Calculated properties

formula	space group	system	theory	remark	result	experiment
Bi2Sb2SeSTe4	Cm	-	DFT-r2SCAN	-	density 6.522 g/cm³; mean distance to the nearest neighbour 2.945 Å; lattice constant a 21.03 Å; lattice constant b 4.252 Å; lattice constant c 7.367 Å; β of the conventional cell 97.32 °	-
Ti6CP5	P2/m	O_P (site 2 of 3), 20% O substitution	DFT-PBEsol	-	density of states within about 0.4 eV of the Fermi level 0.572 states/eV per atom	-
(100)-oriented NbTiO4 surface	Cmmm	film 10.0 angstroms in thickness	PET-OMat-S (machine-learned potential)	-	surface energy 0.78 J/m²	-
MoWSeTe3	P3m1	-	HSE06@PBE	-	calculated widest gap near the Fermi level 1.108 eV; calculated gap between filled and empty levels 1.108 eV	-
Sn2SiGeO8	Immm	-	DFT-PBEsol	-	density 6.222 g/cm³; mean distance to the nearest neighbour 1.863 Å; lattice constant a 6.019 Å; lattice constant b 6.367 Å; lattice constant c 6.492 Å; mean distance from Ge to its 6 nearest neighbours 1.924 Å	-
(110)-oriented Ni3FeB2 surface	Fmm2	film 5.4 angstroms in thickness	DFT-PBEsol	not the ground state	magnetic moment 0.46 μB per atom	-
Al4CuRu	I422	-	DFT-PBE	-	volume 15.5 Å³ per atom	-
(010)-oriented NbHf4C3N2 surface	Imm2	film 9.0 angstroms in thickness	DFT-PBEsol	-	surface energy 1.79 J/m²	-
ordered Cd0.5Hg0.5I2	P-4m2	S_I (next to 2 Cd), 1 out of 16	PBE+D3(BJ)	doubtful: the moment doesn't fit the electron count, so bands are partly filled on this k-mesh	net spin moment of the cell 0.735 μB; largest spin moment on one atom 0.274 μB	-
Ga4SeS3	Cm	sheet, 3 layers	PBE+D3(BJ)	doubtful	electron affinity 4.33 eV	-
ordered Ga2S1.5Te1.5	Cm	-	DFT (LDA)	doubtful: it includes the strain energy of another functional's geometry	formation energy -0.28 eV per atom	-
(11-20)-oriented ordered Cs0.5K0.5Br surface	R-3m	film 7.5 angstroms in thickness	SCAN	doubtful: it includes the strain energy of another functional's geometry	surface energy 0.22 J/m²	-
ZrSi2O6	C222	-	MACE-MPA-0+D3(BJ) (machine-learned potential)	-	volume 17.3 Å³ per atom	-
InAlSc2Y2N6	P2/m	-	MACE-MPA-0 (machine-learned potential)	-	bulk modulus 181 GPa	-
Mn	Fm-3m	neutral Mn_i, periodic cell with 27 atoms	DFT-PBE	-	density of states within about 0.4 eV of the Fermi level 1.237 states/eV per atom; spin polarisation near the Fermi level 4.86 %; net spin moment of the cell 2.338 μB; largest spin moment on one atom 1.913 μB	-
(100)-oriented ordered Sn0.5Si0.5O2 surface	Pmn21	film 5.9 angstroms in thickness	DFT-r2SCAN	-	mean distance to the nearest neighbour 1.760 Å; distance between the film's outermost nuclei 5.968 Å; shortest distance between two atoms 1.630 Å	-
Pd2Si	P31m	Ge_Si (site 2 of 2), 1 out of 9	DFT-PBEsol	-	density of states within about 0.4 eV of the Fermi level 0.212 states/eV per atom	-
HfSSe	Cm	2D form, 2-layer-thick film	PBE+D3(BJ)	-	mean distance to the nearest neighbour 2.573 Å; height between the outermost atoms 9.248 Å; mean spacing of the layers 5.993 Å	-
TaS	P-6m2	-	DFT-PBE	-	lattice constant a 3.273 Å; lattice constant c 3.344 Å; density 11.40 g/cm³; mean distance to the nearest neighbour 2.523 Å; shortest distance between two atoms 2.523 Å	TaS (phase not stated): density 9.2 g/cm³
Ag2Mg	Cmcm	-	DFT-PBEsol	-	volume 17.2 Å³ per atom	-
4H-ZnS	P63mc	Ga substituting for Zn (site 1 of 2), 1 in 16	DFT-PBEsol	-	lattice constant a 3.805 Å; lattice constant c 12.46 Å; mean distance from the doped site to its 4 nearest neighbours 2.421 Å; change in volume per atom 1.322 %	-
SiO2	I-4	(110) surface, 12.5 Å film	DFT-PBE	-	ionization energy 8.09 eV	SiO2 (amorphous): ionisation energy 9.4 eV
(0001)-oriented hexagonal close-packed Ni surface	-	film 14.1 angstroms in thickness	DFT-PBE	-	density of states within about 0.2 eV of the Fermi level 1.963 states/eV per atom; spin polarisation near the Fermi level -82.61 %; largest spin moment on one atom 0.697 μB	-
ZrHf2CN2	Pm	-	DFT-PBEsol	-	volume 11.8 Å³ per atom	-
MgKP	Cmme	Ba_K, 1 in every 8, with -4.5% equibiaxial strain parallel to (110) in the ordered crystal's frame	DFT-PBEsol	-	lattice constant a 5.970 Å; lattice constant b 6.403 Å; lattice constant c 7.185 Å; mean distance from the doped site to its 14 nearest neighbours 3.500 Å; change in volume per atom 0.288 %	-
Mg3FCl5	P3m1	neutral Cl_i, relative to the pure elements, supercell of 36 atoms	PBE+D3(BJ)	-	formation energy 1.25 eV	-
PtNiGeSi	Pmn21	(100) surface, 3.5 Å film	DFT-PBEsol	-	surface energy 1.37 J/m²	-
TiZrHfN3	Imm2	neutral V_Ti, periodic cell with 30 atoms	DFT-PBE	-	density of states within about 0.4 eV of the Fermi level 0.289 states/eV per atom	-
(001)-oriented rock-salt PbS surface	-	film 11.8 angstroms in thickness	DFT-PBE	-	ionization energy 4.36 eV	PbS (Fm-3m): ionisation energy 5 eV (photoemission threshold)
ordered GaSe0.5S0.5	P-6m2	neutral Se_S, relative to the pure elements, supercell of 72 atoms	PET-OMat-S+D3(BJ) (machine-learned potential)	-	formation energy 0.29 eV	-
3R-MoTe2	-	2D form, 3-layer-thick film	PW91	doubtful	ionization energy 4.74 eV	MoTe2 (P63/mmc): ionisation energy 4.9 eV ((0001) face, photoemission)
In2Ga2S3Se	P3m1	neutral In vacancy (next to 1 Ga and 3 Se), 32-atom cell	DFT-HSE06	doubtful: the moment doesn't fit the electron count, so bands are partly filled on this k-mesh	calculated gap between filled and empty levels 0.000 eV; net spin moment of the cell 1.454 μB; largest spin moment on one atom 0.285 μB	-